DFT results

ordered Ge0.75Si0.25 (R-3), neutral germanium self-interstitial (Ge_i), Si-rich case, periodic cell with 64 atoms; HSE06 (remark: doubtful: it includes the strain energy of another functional's geometry); defect formation energy: 3.52 eV
ordered GaAs0.625Sb0.375 (P-4), neutral gallium-on-antimony antisite defect (Ga_Sb) (site 1 of 2), 32-atom cell, chemical potentials of the pure elements; PBEsol (remark: doubtful); defect formation energy: 1.21 eV
Mg2CdTeO6 (R3), neutral vacant magnesium site (Va_Mg) (site 2 of 2), 40-atom cell, chemical potentials of the pure elements; PBEsol; defect formation energy: 8.83 eV
RhAuCu14 (Amm2), neutral Cu vacancy (site 7 of 7), 48-atom cell, from the pure elements; HSE06 (remark: doubtful: it includes the strain energy of another functional's geometry); defect formation energy: 1.03 eV
ordered Zr0.8Ti0.2C (R-3m), neutral interstitial nitrogen atom (N_i), 30-atom cell, chemical potentials of the pure elements; r2SCAN+SOC (remark: doubtful: it includes the strain energy of another functional's geometry); defect formation energy: 2.06 eV
Al7P2As3Sb2 (R3m), neutral P-on-Sb antisite (site 2 of 2), 56-atom cell, from the pure elements; SevenNet-0 (machine-learned potential); defect formation energy: -1.12 eV
Ca2Zn3Ga4Sn (P-4m2), neutral Zn vacancy (5-fold site), 30-atom cell, from the pure elements; r2SCAN; defect formation energy: 1.06 eV
InAuNiSn (P3m1), neutral vacant tin site (Va_Sn) (site 2 of 3), 36-atom cell, chemical potentials of the pure elements; MACE-MPA-0 (machine-learned potential); defect formation energy: 1.80 eV
MgIrRhAl (F-43m), neutral vacant aluminum site (Va_Al), 32-atom cell, chemical potentials of the pure elements; r2SCAN; defect formation energy: 5.52 eV
LaCu5 (F-43m), neutral interstitial hydrogen atom (H_i), La-rich case, periodic cell with 24 atoms; HSE06 (remark: doubtful: it includes the strain energy of another functional's geometry); defect formation energy: 0.01 eV
RuPtAl4 (R-3m), neutral ruthenium-on-aluminum antisite defect (Ru_Al) (10-fold site), 24-atom cell, chemical potentials of the pure elements; mBEEF (remark: doubtful: it includes the strain energy of another functional's geometry); defect formation energy: 1.77 eV
SrYAgSe3 (P2_1/m), neutral vacant strontium site (Va_Sr), 24-atom cell, chemical potentials of the pure elements; r2SCAN; defect formation energy: 6.21 eV
RbTlC2O6 (R-3), neutral Rb vacancy, 40-atom cell, from the pure elements; HSE06 (remark: doubtful: it includes the strain energy of another functional's geometry); defect formation energy: 5.85 eV
NbWSiC3 (P3m1), neutral vacant tungsten site (Va_W), 24-atom cell, chemical potentials of the pure elements; PBEsol; defect formation energy: 3.36 eV
WPd2 (I4/mmm), neutral palladium-on-tungsten antisite defect (Pd_W), Pd-rich case, periodic cell with 27 atoms; PET-OMat-S (machine-learned potential); defect formation energy: -0.42 eV
HfZr2TaN4 (P3m1), neutral vacant tantalum site (Va_Ta), 32-atom cell, chemical potentials of the pure elements; AM05 (remark: doubtful: it includes the strain energy of another functional's geometry); defect formation energy: 3.06 eV